Calculated properties

At the HSE level, CuMgCa (1 0 0) (P4/nmm) (8.5 Å thick) shows a calculated band gap of 0.00 eV.
According to r²SCAN, a 2D form of ZnAs2F12 (P-1) (1-layer) has a calculated band gap of 5.30 eV.